According to DD-RSH-CAM, the point defect P<sub>Li</sub> in ferroelectric LiNbO<sub>3</sub> has a (+2/+1) level's depth below the conduction band minimum of 1.07 eV and a (+1/0) level's depth below the conduction band minimum of 0.23 eV.
According to r²SCAN+rVV10//rev-vdW-DF2, the reaction SiHCl<sub>3</sub>* → SiHCl<sub>2</sub>* + Cl* on Ru/Si-terminated CsCl-type RuSi(110) with 6.2 CO per nm² preadsorbed (A = 0.97 nm²) (remark: not checked against measurements; the surface itself rearranges) has a reaction energy relative to isolated adsorbed species, without coadsorbate interactions of -0.69 eV.
At the r²SCAN+rVV10 level, a regular Si-Ge bond near the interface of SiO2 on Ge(001) (0.2 Å into the amorphous SiO2 from interface 2, total charge 0, reaction: Si-Ge + HF → Si-F + H-Ge) (remark: one path at one site in one model; an end point may not be fully relaxed; the path dips below its start; not checked against measurements) shows an energy of the reaction-path starting point relative to the neutral site and HF at infinite separation of -0.38 eV.
At the DFT-PBEsol level, Al on N's site in a stack of amorphous ZrO2 between TiN(001) electrodes with 5.2 more O per nm² (1.8 Å from the electrode's outer plane at interface 1, at a site bonded to 5 Ti, 8.6×10¹³ per cm²) (remark: one site in one model; the defect moves or rebonds away from this site; includes another atom's leaving its site) shows a Bader effective charge of the Al atom (negative = electrons gained) of 2.53 e.